First-principles data

At the PBEsol level, CdN6 (space group #5) shows a cell volume per atom of 14.6 Å^3/atom.
At the PBEsol level, MgHgC4N4S4 (space group I-4) shows a calculated lowest direct bandgap of 2.933 eV.
At the r²SCAN level, SrSbBiO6 (space group #149) (uniaxial strain ∥ [11-20]: +3%) shows a total energy per atom referenced to zero strain of 6.006 meV/atom and a uniaxial stress (tension positive) of 4.315 GPa.
According to MACE-MPA-0 (machine-learned potential), zinc-blende Si0.5Ge0.5 (space group #216) (uniaxial strain ∥ [110]: +0.5%) has a total energy per atom referenced to zero strain of 0.190 meV/atom and a uniaxial stress (tension positive) of 0.560 GPa.
According to PBEsol, BaSr2Pb3SeS5 (space group #8) has an electron effective mass of 0.26 m0.
According to PBEsol, Sc2TeS (space group P63/mmc) (-2.4% biaxial strain in the (0001) plane) has a density of states within about 0.2 eV of the Fermi energy of 0.280 states/eV per atom, a total energy per atom referenced to zero strain of 10.91 meV/atom and an average in-plane stress (tensile positive) of -3.661 GPa.
In experiments on unstrained Cu3N (Pm-3m), the density is 5.84 g/cm³ (298 K). According to HSE06, Cu3N (space group Pm-3m) (+0.75% biaxial strain in the (001) plane) has a density of 6.035 g/cm^3, an avg. NN distance rNN of 1.913 angstrom, a shortest N–neighbor distance in the first coordination shell of 1.903 angstrom, a longest center-to-vertex distance in the N coordination polyhedron of 1.923 angstrom and a lattice strain Δd/d0 of the (001) planes of -0.331 %.
At the r²SCAN level, Ti4Ag (space group #139) shows a cell volume per atom of 17.2 Å^3/atom.